Computed values

Compound & Symmetry & Theory & Remark & Result \\
\hline
trigonal MgCdHgSe$_3$ & P3m1, #156 & r²SCAN & - & mean atomic volume 28 Å³/atom \\
rhombohedral ordered K$_{0.5}$Li$_{0.5}$NbO$_3$ & R3, #146 & GGA-PBE & without LO-TO splitting & highest optical phonon frequency at Γ 889 cm⁻¹ \\